First-principles data

DFT-r2SCAN run on tetragonal Cr2 Cu1 Mg1 Pt8 (P4/mmm, no. 123) finished: largest local moment = 3.13 Bohr magnetons, magnetic polarization J = 0.00 T, Fermi-level spin polarization magnitude = 0.00 %, energy advantage of parallel spin alignment over the best alternative arrangement = -16 meV per magnetic atom
r²SCAN+U run on trigonal Cs₂CrO₄ (cesium chromate) (P3̄m1, no. 164) finished: ρ = 4.08 g/cm^3 [experiment: Cs2CrO4 (Pnma): density 4.237 g/cm³]